Formula	System	Theory	Remark	Result
breaking of the silicon–silicon bond in Si(SiH₃)(SnH₃)(OH)-SiH₃ (a molecular model of SiGeSn) by the F⁻ ion in water	microsolvated by 3 extra waters, 1 mol/L etchant, associative route	ωB97M-V/C-PCM//B3LYP-D4	this method missed its lab check; the change with temperature is unreliable	log10 of the Eyring rate per bond in s⁻¹ (80 °C, 1 mol/L of etchant) 2.1
cleavage of the Si–O bond in the borosilicate glass model cluster SiF₃-OB(OH)₂ by aqueous HF	microsolvated by 3 extra waters, 1 mol/L etchant, associative route	PBE0-D3(BJ)/SMD//B3LYP-D4	this method missed its lab check; the change with temperature is unreliable	log10 of the Eyring rate per bond in s⁻¹ (80 °C, 1 mol/L of etchant) 6.5
aqueous cleavage of the Sb-O bond of Sb(OH)2-OSb(OH)2 (a cluster model of the native oxide of a III-V compound of Sb) by H3PO4	microsolvated by 3 extra waters, 1 mol/L etchant, associative route	PBE0-D3(BJ)/SMD//B3LYP-D4	this method missed its lab check; the change with temperature is unreliable	log10 of the Eyring rate per bond in s⁻¹ (80 °C, 1 mol/L of etchant) 9.3; log10 of the Eyring rate per bond in s⁻¹ (160 °C, 1 mol/L of etchant) 7.7
aqueous cleavage of the Sn-O bond of Sn(OH)3-OGa(OH)2(H2O) (a cluster model of an oxide of In, Ga, Zn or Sn, such as IGZO or ITO) by F⁻	3 additional explicit water molecules, 1 M etchant, pathway in which the metal first binds the incoming group	ωB97M-V/C-PCM//B3LYP-D4	this method missed its lab check; the change with temperature is unreliable; the metal has fewer neighbors than in many solids, so may react far more easily than its film; the metal may hold too few waters; ωB97M-V's barriers on metals are below measured ones; forms with a further bridge, which can be much lower, were left out	log10 of the Eyring rate per bond in s⁻¹ (80 °C, 1 mol/L of etchant) 5.7
Zr–N bond scission by H₃PO₄(aq) in the Zr(OH)₃-NH₂ cluster model of an oxidized Zr nitride surface	3 additional explicit water molecules, 1 M etchant, pathway in which the metal first binds the incoming group	r2SCAN-D4/SMD//B3LYP-D4	this method missed its lab check; the change with temperature is unreliable; the metal has fewer neighbors than in many solids, so may react far more easily than its film; the metal may hold too few waters; ωB97M-V's barriers on metals are below measured ones	log10 of the Eyring rate per bond in s⁻¹ (80 °C, 1 mol/L of etchant) 6.3; log10 of the Eyring rate per bond in s⁻¹ (160 °C, 1 mol/L of etchant) 7.4
aqueous-phase rupture of the Si–O linkage in Si(OH)F₂-OSiH₃, a cluster mimicking SiO₂, by a pair of HF molecules	1 M pre-complexed etchant, +3 explicit H2O, associative route	PBE0-D3(BJ)/SMD//B3LYP-D4	this method missed its lab check; the change with temperature is unreliable	log10 of the Eyring rate per bond in s⁻¹ (80 °C, 1 mol/L of preassociated etchant) 5.4
the aqueous cleavage of the Si-N bond of SiF3-NHSiH3 (a cluster model of silicon nitride) by water (helped by NH4⁺)	3 further explicit waters, etchant at 1 mol/L, associative path	r2SCAN-D4/SMD//B3LYP-D4	this method missed its lab check; the change with temperature is unreliable; ωB97M-V's Si-N barriers are far below those from measured etch rates	log10 of the Eyring rate per bond in s⁻¹ (80 °C, 1 mol/L of etchant) 7.0
aqueous cleavage of the Ge-Ge bond of Ge(GeH3)(OH)2-GeH3 (a cluster model of germanium) by F⁻ with NH4⁺	1 M pre-complexed etchant, +3 explicit H2O, associative route	LC-ωPBE-D3(BJ)/SMD//B3LYP-D4	this method missed its lab check; the change with temperature is unreliable; ωB97M-V's barriers for Ge and SiGe are far above those from measured etch rates	log10 of the Eyring rate per bond in s⁻¹ (80 °C, 1 mol/L of preassociated etchant) -7.5
water-induced Si–O bond scission in aqueous SiF₃-OSi(OH)F₂ (a molecular model of SiO₂)	extra explicit H2O: 3, medium: pure water, mechanism: associative	LC-ωPBE-D3(BJ)/SMD//B3LYP-D4	this method missed its lab check; the change with temperature is unreliable	log10 of the Eyring rate per bond in s⁻¹ (80 °C, in pure water) 8.6; log10 of the Eyring rate per bond in s⁻¹ (160 °C, in pure water) 7.7
the aqueous cleavage of the Ge-Ge bond of Ge(GeH3)(SiH3)(OH)-GeH3 (a cluster model of SiGe) by HF	3 further explicit waters, etchant at 1 mol/L, direct path with no adduct	r2SCAN-D4/SMD//B3LYP-D4	this method missed its lab check; the change with temperature is unreliable; ωB97M-V's barriers for Ge and SiGe are far above those from measured etch rates	log10 of the Eyring rate per bond in s⁻¹ (80 °C, 1 mol/L of etchant) -7.2
the aqueous cleavage of the Si-F bond of Si(SiH3)3-F (a cluster model of silicon after a halogen's etch) by acid hydrolysis with H3O⁺	1 further explicit water, etchant at 1 mol/L, direct path with no adduct	PBE0-D3(BJ)/SMD//B3LYP-D4	this method missed its lab check; the change with temperature is unreliable; rough, as its top isn't a saddle; with so few waters the separated reactants lie too high, so the etchant seems too reactive	log10 of the Eyring rate per bond in s⁻¹ (80 °C, 1 mol/L of etchant) -4.1; log10 of the Eyring rate per bond in s⁻¹ (160 °C, 1 mol/L of etchant) -2.3
wet-etch step in which aqueous HF₂⁻ breaks the B-O bond of the B₂O₃ cluster model B(OH)₂-OB(OH)₂	microsolvated by 3 extra waters, 1 mol/L etchant, associative route	LC-ωPBE-D3(BJ)/SMD//B3LYP-D4	this method missed its lab check; the change with temperature is unreliable	log10 of the Eyring rate per bond in s⁻¹ (80 °C, 1 mol/L of etchant) 3.5
Ga–O bond cleavage in Ga(OH)₂(H₂O)-OGa(OH)₂(H₂O) (a cluster model of Ga₂O₃) by HBr in aqueous solution	1 M pre-complexed etchant, +3 explicit H2O, new metal-ligand bond forms first	PBE0-D3(BJ)/SMD//B3LYP-D4	this method missed its lab check; the change with temperature is unreliable; the metal has fewer neighbors than in many solids, so may react far more easily than its film; the metal may hold too few waters; ωB97M-V's barriers on metals are below measured ones; forms with a further bridge, which can be much lower, were left out	log10 of the Eyring rate per bond in s⁻¹ (80 °C, 1 mol/L of preassociated etchant) 7.0
attack of HF₂⁻, accompanied by NH₄⁺, that cleaves the Sn–O bond of Sn(OH)₃-OSn(OH)₃ (a molecular model of SnO₂) in water	1 M pre-complexed etchant, +3 explicit H2O, new metal-ligand bond forms first	r2SCAN-D4/SMD//B3LYP-D4	this method missed its lab check; the change with temperature is unreliable; the metal has fewer neighbors than in many solids, so may react far more easily than its film; the metal may hold too few waters; ωB97M-V's barriers on metals are below measured ones; forms with a further bridge, which can be much lower, were left out	log10 of the Eyring rate per bond in s⁻¹ (80 °C, 1 mol/L of preassociated etchant) 5.4
wet-chemical scission of the organosilicate low-k model compound Si(CH₃)₃–OSiH₃ at its Si–O bond by F⁻ plus NH₄⁺ in aqueous medium	1 M pre-complexed etchant, +3 explicit H2O, associative route	LC-ωPBE-D3(BJ)/SMD//B3LYP-D4	this method missed its lab check; the change with temperature is unreliable	log10 of the Eyring rate per bond in s⁻¹ (80 °C, 1 mol/L of preassociated etchant) -1.7
aqueous cleavage of the Si-Si bond of Si(SiH3)(PH2)(OH)-SiH3 (a cluster model of silicon with phosphorus) by HF2⁻	microsolvated by 3 extra waters, 1 mol/L etchant, associative route	DLPNO-CCSD(T)/CBS//B3LYP-D4 plus ωB97M-V/SMD solvation	this method missed its lab check; the change with temperature is unreliable	log10 of the Eyring rate per bond in s⁻¹ (80 °C, 1 mol/L of etchant) -0.6
Si-C bond-breaking step in the aqueous etch of Si(OH)₃-CH₃ (cluster model of an organosilicate low-k dielectric) by water aided by ethylenediamine	microsolvated by 3 extra waters, 1 mol/L etchant, associative route	r2SCAN-D4/SMD//B3LYP-D4	this method missed its lab check; the change with temperature is unreliable	log10 of the Eyring rate per bond in s⁻¹ (80 °C, 1 mol/L of etchant) -10.3
aqueous cleavage of the Si-B bond of SiH2(OH)-BH3⁻ (a cluster model of boron-doped silicon) by OH⁻	direct reaction in 1 M etchant without forming an adduct, 3 extra explicit solvent waters	LC-ωPBE-D3(BJ)/SMD//B3LYP-D4	this method missed its lab check; the change with temperature is unreliable; continuum solvation is poor at so high a charge	log10 of the Eyring rate per bond in s⁻¹ (80 °C, 1 mol/L of etchant) -12.4
breaking of the Ge-O bond in a cluster model of GeO₂, Ge(OH)₃-OGeH₃, by aqueous H₂O₂ along a pathway that preserves the latter's O-O bond	microsolvated by 3 extra waters, 1 mol/L etchant, associative route	LC-ωPBE-D3(BJ)/SMD//B3LYP-D4	this method missed its lab check; the change with temperature is unreliable	log10 of the Eyring rate per bond in s⁻¹ (80 °C, 1 mol/L of etchant) 2.4
cleavage of the Sc–O bond by aqueous F⁻ in the Sc(OH)₂(H₂O)-OSc(OH)₂(H₂O) cluster model of Sc₂O₃	3 additional explicit water molecules, 1 M etchant, pathway in which the metal first binds the incoming group	LC-ωPBE-D3(BJ)/SMD//B3LYP-D4	this method missed its lab check; the change with temperature is unreliable; the metal has fewer neighbors than in many solids, so may react far more easily than its film; the metal may hold too few waters; ωB97M-V's barriers on metals are below measured ones; forms with a further bridge, which can be much lower, were left out	log10 of the Eyring rate per bond in s⁻¹ (80 °C, 1 mol/L of etchant) 5.9
aqueous oxidation of the Ge-H bond of GeH(GeH3)2-H (a cluster model of germanium) by H2O2 with H3O⁺	3 extra explicit H2O, preassociated etchant at 1 mol/L, concerted oxidation	PBE0-D3(BJ)/SMD//B3LYP-D4	this method missed its lab check; the change with temperature is unreliable; ωB97M-V's barriers for Ge and SiGe are far above those from measured etch rates	log10 of the Eyring rate per bond in s⁻¹ (80 °C, 1 mol/L of preassociated etchant) -3.2
the aqueous cleavage of the B-O bond of B(OH)2-OSi(OH)3 (a cluster model of borosilicate glass) by water (helped by H2SO4)	3 further explicit waters, etchant at 1 mol/L, its parts already together, associative path	LC-ωPBE-D3(BJ)/SMD//B3LYP-D4	this method missed its lab check; the change with temperature is unreliable	log10 of the Eyring rate per bond in s⁻¹ (80 °C, 1 mol/L of preassociated etchant) 3.1; log10 of the Eyring rate per bond in s⁻¹ (160 °C, 1 mol/L of preassociated etchant) 2.9
aqueous cleavage of the Si-O bond of Si(OH)3-OCH3 (a cluster model of deposited SiO2) by OH⁻	microsolvated by 3 extra waters, 1 mol/L etchant, associative route	PBE0-D3(BJ)/SMD//B3LYP-D4	this method missed its lab check; the change with temperature is unreliable	log10 of the Eyring rate per bond in s⁻¹ (80 °C, 1 mol/L of etchant) 4.9
aqueous cleavage of the Si-O bond of SiF-O at a corner of the cage Si4O6, whose other corners bear H (a cluster model of SiO2) by HF2⁻	microsolvated by 3 extra waters, 1 mol/L etchant, associative route	LC-ωPBE-D3(BJ)/SMD//B3LYP-D4	this method missed its lab check; the change with temperature is unreliable	log10 of the Eyring rate per bond in s⁻¹ (80 °C, 1 mol/L of etchant) 5.6